First-principles data

rhombohedral MgCaLi4Si2 in #160
functional: PBEsol
a: 4.493 Å
unit-cell parameter c: 25.07 Å
ρ_calc: 1.686 g/cm^3
average distance from each atom to its closest neighbor: 2.661 Å
shortest interatomic distance: 2.578 Å

(100) tetragonal Ni2KSe2 surface in #139, 5.8 Å thick film
functional: r2SCAN
E_vac − EF: 3.8 eV